First-principles data

When ordered Ge0.5Si2.5N4 (space group Pm) is calculated with PET-OMat-S (machine-learned potential), the volume is 10.9 Å³ per atom.